DFT results

compound, symmetry, functional, electron DOS effective mass [m_e], effective density of states in the conduction band at room temperature [cm^-3], splitting between the lowest and second-lowest conduction bands [eV], valence-band hole effective mass [m_e], valence-band density-of-states effective mass [m_e], 300 K effective density of valence-band states N_V [cm^-3]
Y2Ti3O9, Pnma, r2SCAN, 2.4, 9.1e+19, 0.00, 3.3, 5.4, 3.2e+20